First-principles data

According to r2SCAN+rVV10, KAg3Se2 in C2/m, No. 12 has a crystal density of 6.15 g/cm³, an energy relative to competing phases of -4 meV per atom and a cohesive energy of 3.14 eV per atom. According to r2SCAN meta-GGA, Y2Rh3Si in R-3m, No. 166 has a crystal density of 8.28 g/cm³, an energy relative to competing phases of 23 meV per atom, a cohesive energy of 5.87 eV per atom and a N(EF) of 0.49 per eV per atom. At the DFT (PBE) level, SrY2O4 (strontium yttrium oxide) in Cmcm, No. 63 shows a crystal density of 5.17 g/cm³ and a cohesive energy of 6.51 eV per atom. When SrY2O4 (Pnma) is measured, the density is 5.28 g/cm³ (ceramic, 298 K, bulk density of sintered sample, 98.8% dense). At the r2SCAN meta-GGA level, Ti3Al5Ge2 in I4/mmm, No. 139 shows a crystal density of 4.44 g/cm³, an energy relative to competing phases of 60 meV per atom, a cohesive energy of 4.39 eV per atom and a N(EF) of 0.38 per eV per atom. At the r2SCAN meta-GGA level, RbLuTe2 in P63/mmc, No. 194 shows a crystal density of 5.85 g/cm³, an energy relative to competing phases of 20 meV per atom and a cohesive energy of 3.95 eV per atom. According to DFT (PBE), V4Cr3Sn in Im-3m, No. 229 has a crystal density of 7.29 g/cm³, an energy relative to competing phases of 157 meV per atom, a cohesive energy of 4.55 eV per atom and a N(EF) of 0.48 per eV per atom. At the r2SCAN meta-GGA level, MnCr2TiS6 in R3 shows a crystal density of 3.75 g/cm³ and a cohesive energy of 4.40 eV per atom. At the r2SCAN meta-GGA level, Tl2HgHfTe4 in I-42m, No. 121 shows a crystal density of 7.94 g/cm³ and an energy relative to competing phases of 58 meV per atom. According to r2SCAN meta-GGA, LiScGe in P63mc, No. 186 has a crystal density of 4.03 g/cm³, an energy relative to competing phases of 30 meV per atom, a cohesive energy of 3.87 eV per atom and a N(EF) of 0.19 per eV per atom. According to r2SCAN meta-GGA, CaCu3Si4O12 in Im-3 has a crystal density of 5.32 g/cm³, an energy relative to competing phases of 177 meV per atom and a cohesive energy of 5.56 eV per atom. According to r2SCAN+U, tavorite-type LiFe(PO4)F has a crystal density of 3.37 g/cm³ and an energy relative to competing phases of -16 meV per atom. At the r2SCAN meta-GGA level, Ag2PdCl5 in P-1, No. 2 shows a crystal density of 4.42 g/cm³, an energy relative to competing phases of 12 meV per atom and a cohesive energy of 2.67 eV per atom.